First-principles data

With harmonic transition-state theory on rev-vdW-DF2, we obtain for the reaction Ir(MeCp)(chd)* → Ir(cyclo[C(CH2)CHCHCHCH])(chd)* + H* on Ir(111) precovered with 5.0 O per nm² (1.61 nm² cell, chd: 1,3-cyclohexadiene) (remark: this method missed its lab check on clean surfaces' barriers; may be too fast, as any rise to the separated fragments isn't counted) a log₁₀ of the forward rate constant kf (s⁻¹) at 200 °C of 5.4, a log₁₀ of the forward rate constant kf (s⁻¹) at 300 °C of 6.7 and a log₁₀ of the forward rate constant kf (s⁻¹) at 400 °C of 7.7. Calculations on Co(CH2CHCH2)(CO)2* → Co(CO)2* + CH2CHCH2* on Al/Co-terminated CoAl(110) with harmonic transition-state theory on optB88-vdW//rev-vdW-DF2 (remark: the same calculation in rev-vdW-DF2 missed its lab check on barriers; no saddle was found on the path) yield a log₁₀ of the forward rate constant kf (s⁻¹) at 200 °C of 4.7, a log₁₀ of the forward rate constant kf (s⁻¹) at 300 °C of 6.3, a log₁₀ of the forward rate constant kf (s⁻¹) at 400 °C of 7.5 and a log10 of the reverse rate constant in s⁻¹ at 300 °C, per site at unit coverages of 5.2. With harmonic transition-state theory on r2SCAN+rVV10//rev-vdW-DF2, we obtain for the reaction Mo(NH)F* → Mo(NH)* + F* on Mo/N-terminated β-Mo2N(001) (remark: the same calculation in rev-vdW-DF2 missed its lab check on barriers) a log₁₀ of the forward rate constant kf (s⁻¹) at 200 °C of -0.9, a log₁₀ of the forward rate constant kf (s⁻¹) at 300 °C of 1.5 and a log₁₀ of the forward rate constant kf (s⁻¹) at 400 °C of 3.2. With harmonic transition-state theory on rev-vdW-DF2, we obtain for the reaction Mo((CH3)3CN)2(CH3NCH2)(N(CH3)2)* → Mo((CH3)3CN)2(N(CH3)2)* + CH3NCH2* on Si-terminated tetragonal MoSi2(112) (remark: this method missed its lab check on barriers) a log₁₀ of the forward rate constant kf (s⁻¹) at 200 °C of 9.5, a log₁₀ of the forward rate constant kf (s⁻¹) at 300 °C of 10.1, a log₁₀ of the forward rate constant kf (s⁻¹) at 400 °C of 10.6 and a log10 of the reverse rate constant in s⁻¹ at 300 °C, per site at unit coverages of -0.6. With harmonic transition-state theory on optB88-vdW//rev-vdW-DF2, we obtain for the Al(CH3)3* + RuCl4* → Al(CH3)3Cl* + RuCl3* step on the (100) surface of RuAl with Al termination (remark: the same calculation in rev-vdW-DF2 missed its lab check on barriers; close to its periodic image, so may depend on the cell's size; further bonds break past the saddle) a log10 k_fwd (s⁻¹ per site, unit coverages) at 200 °C of 6.0, a log10 k_fwd (s⁻¹ per site, unit coverages) at 300 °C of 7.1 and a log10 k_fwd (s⁻¹ per site, unit coverages) at 400 °C of 7.8. Calculations on the reaction of adsorbed Ti(CH3CH(CH2)CH3)(CH3)Cl2 with adsorbed H to give adsorbed Ti(CH3)Cl2 and CH3CH(CH3)CH3 on Al-terminated Al3Ti(110) with harmonic transition-state theory on r2SCAN+rVV10//rev-vdW-DF2 (remark: the same calculation in rev-vdW-DF2 missed its lab check on barriers) yield a log10 k_fwd (s⁻¹ per site, unit coverages) at 200 °C of 4.0, a log10 k_fwd (s⁻¹ per site, unit coverages) at 300 °C of 5.7 and a log10 k_fwd (s⁻¹ per site, unit coverages) at 400 °C of 6.8. With harmonic transition-state theory on optB88-vdW//rev-vdW-DF2, we obtain for the breakup of surface-bound CHOH into an adsorbed HCO fragment and one hydrogen adatom on the scandium/silicon-terminated (010) face of ScSi (c the shortest axis, b the longest) (remark: the same calculation in rev-vdW-DF2 missed its lab check on barriers; the program warned about an electronic state) a log₁₀ of the forward rate constant kf (s⁻¹) at 200 °C of 8.7, a log₁₀ of the forward rate constant kf (s⁻¹) at 300 °C of 9.6, a log₁₀ of the forward rate constant kf (s⁻¹) at 400 °C of 10.1 and a log10 of the reverse rate constant in s⁻¹ at 300 °C, per site at unit coverages of -4.2. Calculations on dissociation of adsorbed SiCl3I into SiCl2I* and Cl* on Si-terminated t-WSi2(112) (tetragonal) with harmonic transition-state theory on rev-vdW-DF2 (remark: this method missed its lab check on barriers) yield a log₁₀ of the forward rate constant kf (s⁻¹) at 200 °C of 8.0, a log₁₀ of the forward rate constant kf (s⁻¹) at 300 °C of 9.0, a log₁₀ of the forward rate constant kf (s⁻¹) at 400 °C of 9.6, a log10 of the reverse rate constant in s⁻¹ at 300 °C, per site at unit coverages of -5.0 and a log10 of the reactive sticking coefficient at 300 °C of -3.6. Calculations on the reaction SiH2CH2CHCH2* → SiHCH2CHCH2* + H* on Si-terminated MnP-type RhSi(011) (axes b < a < c) with harmonic transition-state theory on rev-vdW-DF2 (remark: this method missed its lab check on barriers; no saddle was found on the path) yield a log₁₀ of the forward rate constant kf (s⁻¹) at 200 °C of 9.6, a log₁₀ of the forward rate constant kf (s⁻¹) at 300 °C of 10.4, a log₁₀ of the forward rate constant kf (s⁻¹) at 400 °C of 11.0 and a log10 of the reverse rate constant in s⁻¹ at 300 °C, per site at unit coverages of 8.7. With harmonic transition-state theory on r2SCAN+rVV10//rev-vdW-DF2, we obtain for the reaction acac* → CH3CCHC(CH3)O* + O* on Si-terminated CoSi2(111) (acac: acetylacetonate) (remark: the same calculation in rev-vdW-DF2 missed its lab check on barriers) a log₁₀ of the forward rate constant kf (s⁻¹) at 200 °C of 7.8, a log₁₀ of the forward rate constant kf (s⁻¹) at 300 °C of 8.4, a log₁₀ of the forward rate constant kf (s⁻¹) at 400 °C of 8.8 and a log10 of the reverse rate constant in s⁻¹ at 300 °C, per site at unit coverages of 8.5. With harmonic transition-state theory on rev-vdW-DF2, we obtain for the reaction SiF2CH3* → SiFCH3* + F* on Si-terminated Mo3Si(110) (remark: this method missed its lab check on barriers) a log₁₀ of the forward rate constant kf (s⁻¹) at 200 °C of 9.6, a log₁₀ of the forward rate constant kf (s⁻¹) at 300 °C of 10.2, a log₁₀ of the forward rate constant kf (s⁻¹) at 400 °C of 10.6 and a log10 of the reverse rate constant in s⁻¹ at 300 °C, per site at unit coverages of 11.4. With harmonic transition-state theory on optB88-vdW//rev-vdW-DF2, we obtain for the cleavage of adsorbed BH2OC(CF3)(CHC(CF3)(O)) into surface-bound hexafluoroacetylacetonate and BH2 on the (0001) face of ruthenium (hfac: hexafluoroacetylacetonate) (remark: the same calculation in rev-vdW-DF2 missed its lab check on barriers) a log₁₀ of the forward rate constant kf (s⁻¹) at 200 °C of 5.6, a log₁₀ of the forward rate constant kf (s⁻¹) at 300 °C of 6.9, a log₁₀ of the forward rate constant kf (s⁻¹) at 400 °C of 7.8, a log10 of the reverse rate constant in s⁻¹ at 300 °C, per site at unit coverages of 9.4 and a log10 of the reactive sticking coefficient at 300 °C of 0.0.